{"formula": "HfTa4C5", "sg": "C2/m", "xc": "DFT-PBEsol", "density of states within about 0.4 eV of the Fermi level [states/eV per atom]": 0.282}
{"formula": "LaThIr6B4", "sg": "P6/mmm, #191", "xc": "DFT-PBEsol", "density of states within about 0.4 eV of the Fermi level [states/eV per atom]": 0.375, "shear modulus (Hill average) [GPa]": 118.1, "Young's modulus (Hill average) [GPa]": 307.9, "elastic constant C11 [GPa]": 482.8, "elastic constant C12 [GPa]": 132.4, "elastic constant C13 [GPa]": 218.7}
{"formula": "TaWMo2S8", "sg": "Pmm2, #25", "case": "neutral antisite W on the S sublattice (next to 1 Mo and 2 W), supercell size: 24 atoms", "xc": "r2SCAN+rVV10", "density of states within about 0.4 eV of the Fermi level [states/eV per atom]": 0.212}
{"formula": "GeSiCSn", "sg": "P3m1", "xc": "DFT-PBE", "density of states within about 0.4 eV of the Fermi level [states/eV per atom]": 0.083}